Computed values

(001)-oriented polar orthorhombic Hf₀.₅Zr₀.₅O₂ film (space group Pca2_1) between two short-circuited RhAl(110) electrodes, 8 cation planes thick, ordered alloy, CsCl-type RhAl strained to fit the film, abrupt single-domain model, polarization counted from cubic fluorite, polarized from bottom to top, with one O moved from the film's outermost layer into the electrode at the bottom interface, one per 79 Å², neutral cell by r²SCAN+rVV10 (remark: not checked against measurements; an electrode reconstructed) => distance from the moved O to the nearest Al (after relaxation) 1.79 Å